DFT results

formula  symmetry  system  method  result  observed
rubidium actinium bismuth sulfide Rb3Ac2BiS6  No. 12  -  r2SCAN + SOC  valence-band spin splitting 0.00 meV; spin-splitting coefficient α_VB 0.00 eV Å; spin splitting Δ_CB 0.00 meV; SOC-induced spin-splitting parameter α (conduction band) 0.00 eV Å  -
Mg17AgAl11  Cm  -  r²SCAN  electronic DOS at the Fermi energy 0.32 per eV per atom  -
Mg3OsO6  R-3  -  r²SCAN  net spin magnetic moment including spin–orbit interaction 1.91 μB per formula unit  -
calcium rhodium gallium germanide CaRh2GaGe  No. 107  -  r²SCAN  average Ca Bader charge 1.44 e; average Rh Bader charge -0.72 e; average Ga Bader charge 0.12 e; average Ge Bader charge -0.11 e  -
HfZrRhPd intermetallic  No. 216  -  r²SCAN  absorptive part of the interband relative permittivity at 3 eV 6.5; absorptive part of the interband relative permittivity at 5 eV 13  -
monoclinic HfO2  P21/c  -  r²SCAN  effective mass of electrons 1.60 m₀  -
Y5Rh4In intermetallic  No. 123  -  r²SCAN  number of electrons in occupied 5p states per In atom 2.3; occupied In 5p band centre relative to E_F -2.12 eV  -
SrPdCu intermetallic  No. 74  -  r²SCAN  elastic tensor component C44 29.2 GPa; elastic tensor component C55 37.4 GPa; elastic tensor component C66 20.8 GPa  -
scandium telluride Sc2Te3  No. 70  -  r2SCAN+rVV10  bulk modulus B 42 GPa  -
Zr3FeGa3Ge2  P-62m  -  r²SCAN  number of electrons in occupied 4d states per Zr atom 3.2; occupied Zr 4d band centre relative to E_F -2.68 eV; number of electrons in occupied 3d states per Fe atom 6.9; occupied Fe 3d band centre relative to E_F -2.09 eV; number of electrons in occupied 4s states per Ga atom 1.0; occupied Ga 4s band centre relative to E_F -7.58 eV  -
potassium calcium cadmium oxide K2CaCd2O4  No. 12  -  r²SCAN  average K Bader charge 0.81 e; average Ca Bader charge 1.57 e; average Cd Bader charge 1.03 e; average O Bader charge -1.32 e  -
barium silver silicide BaAg3Si2  No. 12  -  r²SCAN  elastic tensor component C11 101 GPa; elastic tensor component C12 40.9 GPa; elastic tensor component C13 66.1 GPa; elastic tensor component C22 100 GPa; elastic tensor component C23 50.0 GPa; elastic tensor component C33 98.7 GPa  -
NaSeBr4  P-1  -  r2SCAN+rVV10 shifted to the HSE06 gap  direct optical absorption onset E_onset at 10 μm⁻¹ 1.09 eV; photovoltaic efficiency limit of a 0.5 μm film from direct optical transitions 21.5 %  -
LaAgZn2Al intermetallic  No. 44  -  r²SCAN  absorptive part of the interband relative permittivity at 0.5 eV 70; absorptive part of the interband relative permittivity at 0.75 eV 45; absorptive part of the interband relative permittivity at 1 eV 36; absorptive part of the interband relative permittivity at 1.25 eV 22; absorptive part of the interband relative permittivity at 1.5 eV 20; absorptive part of the interband relative permittivity at 2 eV 15  -
SrMg22Zn6  Fm-3m  -  r²SCAN  Sr 4d contribution to N(E_F) in states per eV per Sr atom 1.21; Zn 3d contribution to N(E_F) in states per eV per Zn atom 0.004  -
C25H31O2Rh  P1  -  r2SCAN + SOC  valence-band spin splitting 14 meV; spin splitting Δ_CB 0.00 meV  -
LaPtGeO  P4/nmm  -  r²SCAN  average Bader volume of La 19.9 Å3; average Bader volume of Pt 22.4 Å3; average Bader volume of Ge 19.6 Å3; average Bader volume of O 13.8 Å3  -
Ba6Sb2PN  P21/c  -  r2SCAN+rVV10  ΔH_f -1.14 eV per atom  -
cesium sodium cerium fluoride CsNaCeF6  No. 163  -  r²SCAN  average Cs Bader charge 0.95 e; average Na Bader charge 0.91 e; average Ce Bader charge 2.61 e; average F Bader charge -0.75 e  -
filled skutterudite NaFe4Sb12  -  -  r²SCAN  rigidity modulus 50.9 GPa; E-modulus 123 GPa; Poisson's ratio ν 0.21; density 7.23 g/cm^3; bulk modulus B 70.8 GPa; universal anisotropy 0.36  bulk modulus = 85 GPa (filled skutterudite, compression to 9.5 GPa)
chromium vanadium oxide CrVO3  No. 5  -  r2SCAN+U  energy separation to the next valence band of the same spin 0.05 eV  -
V3PdPt12 intermetallic  No. 123  -  r²SCAN  average Bader volume of V 9.0 Å3; average Bader volume of Pd 13.9 Å3; average Bader volume of Pt 16.4 Å3  -
wurtz-kesterite Li2CoSnS4  -  Mössbauer signal from 119Sn nuclei  r²SCAN  isomer shift (IS) at the Sn site relative to CaSnO3 or SnO2 1.38 mm/s; quadrupole splitting ΔE_Q of Sn 0.06 mm/s; EFG V_zz (Sn) -0.74 ×10²¹ V/m²; quadrupole asymmetry parameter for tin 0.20  -
Y2ScRhPd2Sn3  No. 38  -  r²SCAN  electronic DOS at the Fermi energy 0.38 per eV per atom  -